Computed values

PBE gives HO–Si(O)–O–Si–NH2 dimers at −1% strain a strain and crowding energy of 0.40 eV per dimer and an ionisation energy of 3.86 eV.

the study of doping limits (r²SCAN+rVV10, against HSE06's band edges) predicts that NaCl-type BaSe has a p-type doping limit above the valence-band top of -0.48 eV, a n-type doping limit below the conduction-band bottom of -1.68 eV and a higher doping limit of -0.48 eV.

r²SCAN+U predicts that CoNiSr<sub>2</sub>O<sub>6</sub> [P-3m1] has a volume of 11.9 Å³/atom.

HSE06 gives löllingite-type RuAs<sub>2</sub> a computed least direct gap of 1.57 eV.